formula & space group & functional & lattice constant a [Å] & lattice constant b [Å] & lattice constant c [Å] \\
\hline
Cr1 Fe1 Mn1 O4 & Imma & PBE+U & 6.068 & 6.105 & 8.619 \\